{"formula": "I4/mcm Mo5Si3(100) on I41/a ZrGeO4(001)", "xc": "r²SCAN+rVV10", "remark": "this method failed a lab check: work of separation", "work of separation (WoS) [J/m²]": 2.00}
{"formula": "Ni₂In₃(0001) (P3̄m1)/Gd₂BiO₂(103) (I4/mmm)", "xc": "r²SCAN+rVV10", "work of separation (WoS) [J/m²]": 1.16, "shortest nearest-neighbour distance across the interface [Å]": 2.19, "contact potential difference V_CPD [eV]": 0.592}
{"formula": "MgI₂(0001) (P3̄m1)/KO(111) (Cmce)", "xc": "r²SCAN+rVV10", "work of separation (WoS) [J/m²]": 0.164, "shortest nearest-neighbour distance across the interface [Å]": 3.35, "interfacial dipole shift [eV]": 0.582}
{"formula": "Co₂AlSi₂(112̄0) (P3̄m1)/Na₂S(110) (Fm3̄m), lattice match 3", "xc": "r²SCAN+rVV10", "remark": "this method failed a lab check: work of separation", "work of separation (WoS) [J/m²]": 0.987}
{"formula": "Tl(0001) (P6₃/mmc)/MoP(101̄1) (P6̄m2)", "xc": "r²SCAN+rVV10", "work of separation (WoS) [J/m²]": 1.94, "shortest nearest-neighbour distance across the interface [Å]": 2.84, "contact potential difference V_CPD [eV]": -0.688}
{"formula": "MgS(100) (Fm3̄m)/Ag₅SbS₄(010) (Cmc2₁)", "xc": "r²SCAN+rVV10", "work of separation (WoS) [J/m²]": 0.410, "shortest nearest-neighbour distance across the interface [Å]": 2.52, "interfacial dipole shift [eV]": -0.511}
{"formula": "Ru₄Si₃(001) (Pnma)/Ta₃AlC₂(0001) (P6₃/mmc), lattice match 2", "xc": "r²SCAN+rVV10", "work of separation (WoS) [J/m²]": 4.94, "shortest nearest-neighbour distance across the interface [Å]": 2.50, "contact potential difference V_CPD [eV]": -0.472}
{"formula": "R-3m MgAl2Se4(0001) on P-4m2 AlInP2(100) [zincblende (110)]", "xc": "r²SCAN+rVV10", "work of separation (WoS) [J/m²]": 0.192, "shortest nearest-neighbour distance across the interface [Å]": 3.45, "interfacial dipole shift [eV]": -0.163}
{"formula": "CdTe(110) (F4̄3m)/Sb₂S₃(100) (Pnma)", "xc": "r²SCAN+rVV10", "work of separation (WoS) [J/m²]": 0.187, "shortest nearest-neighbour distance across the interface [Å]": 2.80, "interfacial dipole shift [eV]": 0.191}
{"formula": "I4/mmm VNi3(112) on P63/mmc WSe2(0001)", "xc": "r²SCAN+rVV10", "remark": "this method failed a lab check: work of separation", "work of separation (WoS) [J/m²]": 1.12}
{"formula": "CaF₂(111) (Fm3̄m)/SrAu₂O₄(110) (I4₁/a)", "xc": "r²SCAN+rVV10", "work of separation (WoS) [J/m²]": 0.919, "shortest nearest-neighbour distance across the interface [Å]": 2.03, "interfacial dipole shift [eV]": -0.604}
{"formula": "ZrO₂(111̄) (P2₁/c)/Sr₄P₂O(001) (I4/mmm)", "xc": "r²SCAN+rVV10", "work of separation (WoS) [J/m²]": 0.840, "shortest nearest-neighbour distance across the interface [Å]": 2.45, "interfacial dipole shift [eV]": 0.649}
{"formula": "Ag₃Sn(100) (Pmmn)/Ta₃I₇(110) (Cmce)", "xc": "r²SCAN+rVV10", "remark": "this method failed a lab check: work of separation", "work of separation (WoS) [J/m²]": 0.256}
{"formula": "BaTiO₃(100) (P4mm)/RuTe₂(100) (Pa3̄)", "xc": "r²SCAN+rVV10", "work of separation (WoS) [J/m²]": 0.486, "shortest nearest-neighbour distance across the interface [Å]": 2.90, "interfacial dipole shift [eV]": 0.252}
{"formula": "GdAlO₃(100) (Pnma)/HfO₂(001) (P4₂/nmc), lattice match 4", "xc": "r²SCAN+rVV10", "work of separation (WoS) [J/m²]": 1.49, "shortest nearest-neighbour distance across the interface [Å]": 2.18, "interfacial dipole shift [eV]": -0.959}
{"formula": "FeP₂(010) (Pnnm)/TaON(100) (P2₁/c)", "xc": "r²SCAN+rVV10", "work of separation (WoS) [J/m²]": 2.26, "shortest nearest-neighbour distance across the interface [Å]": 2.04, "interfacial dipole shift [eV]": -0.429}